DFT results

* KAsF4 (space group C2), +0.75% (001) biaxial strain: r2SCAN meta-GGA (remark: doubtful: two programs disagree under PBEsol) lattice constant a 7.893 Å, shortest distance from As to its first shell of neighbours 1.762 Å
* NbRh3 (space group Pm-3m): HSE06 hybrid DFT lowest optical phonon at the zone centre (negative if imaginary) 147.6 cm⁻¹
* CaRh3InGe (space group P-6m2): optB88-vdW volume 18.9 Å³/atom
* PtAu2Zn3 (space group P4/mmm), on the lattice of NiAu2Zn3: HSE06 hybrid DFT (remark: without LO-TO splitting) highest zone-center phonon 200 cm-1